Simulation summary

hydroxylated (101) surface of α-cristobalite SiO2, 4.9 OH nm⁻², all single silanols, reaction O-Zr(NMe2)3* + O3 → O-Zr(NMe2)2(NMeCH2-OOOH)* (oxidant's insertion; following O-H* + Zr(NMe2)4 → O-Zr(NMe2)3* + HNMe2; the grafted Zr is bonded to one O and one OH of the surface), 1.63 nm² surface cell
functional: r2SCAN+rVV10
remark: other bonds change too; the starting surface has a lower form
formed C-O bond length in the final state (FS): 1.48 Å
formed H-O bond length in the final state (FS): 0.98 Å